DFT results

With r2SCAN, we obtain for NbRuPd2 (space group P4/mmm) a bulk modulus K of 241 GPa.

Calculations on ZrCoZnAl4 (space group P4/mmm) with r2SCAN yield a bulk modulus K of 121 GPa.

With r2SCAN+rVV10, we obtain for Cr2O5 (space group Pmmn) a bulk modulus K of 59 GPa.

Calculations on Cu2Sb (space group P4/nmm) with r2SCAN yield a bulk modulus K of 102 GPa.